Compound, Space group, experiment, Theory, Result
CuNi2F6, P4_2/mnm, -, r2SCAN+U, "band-gap shift per unit pressure 2.8 meV/GPa; theoretical bandgap volume deformation potential αV -0.36 eV; theoretical V(∂Eg^dir/∂V) -0.43 eV; volume dependence of the magnetic moment, ∂ln m/∂ln V 0.06; bulk modulus −V(∂P/∂V) 127 GPa"
Ag6TaNbS8, P-4m2, -, r2SCAN+rVV10, band-gap shift per unit pressure -0.4 meV/GPa; theoretical bandgap volume deformation potential αV 0.01 eV; bulk modulus −V(∂P/∂V) 26.2 GPa
FeBO3, Pnma, "FeBO3 (trigonal, R-3c): bulk modulus = 223.5 GPa (298 K, adiabatic, Hill average from measured single-crystal stiffnesses, Brillouin scattering)", r2SCAN+U, "band-gap shift per unit pressure 13.7 meV/GPa; theoretical bandgap volume deformation potential αV -2.51 eV; theoretical V(∂Eg^dir/∂V) -2.51 eV; volume dependence of the magnetic moment, ∂ln m/∂ln V 0.09; bulk modulus −V(∂P/∂V) 183 GPa"
CaYAl3O7, Cmm2, -, DFT-r2SCAN, band-gap shift per unit pressure 29.8 meV/GPa; theoretical bandgap volume deformation potential αV -3.57 eV; theoretical V(∂Eg^dir/∂V) -3.31 eV; bulk modulus −V(∂P/∂V) 120 GPa
AgNi2F6, P4_2/mnm, -, r2SCAN+U, "band-gap shift per unit pressure 7.2 meV/GPa; theoretical bandgap volume deformation potential αV -0.82 eV; theoretical V(∂Eg^dir/∂V) -0.90 eV; volume dependence of the magnetic moment, ∂ln m/∂ln V 0.09; bulk modulus −V(∂P/∂V) 114 GPa"
BaAu2SiSe3S, P1, -, r2SCAN+rVV10, band-gap shift per unit pressure -159 meV/GPa; theoretical bandgap volume deformation potential αV 5.30 eV; theoretical V(∂Eg^dir/∂V) 5.76 eV; bulk modulus −V(∂P/∂V) 33.3 GPa
SbS2, C2/m, -, r2SCAN+rVV10, band-gap shift per unit pressure -93.0 meV/GPa; theoretical bandgap volume deformation potential αV 2.34 eV; theoretical V(∂Eg^dir/∂V) 2.19 eV; bulk modulus −V(∂P/∂V) 25.2 GPa
YScTeO6, P-31c, -, DFT-r2SCAN, band-gap shift per unit pressure 28.3 meV/GPa; theoretical bandgap volume deformation potential αV -4.08 eV; theoretical V(∂Eg^dir/∂V) -4.08 eV; bulk modulus −V(∂P/∂V) 144 GPa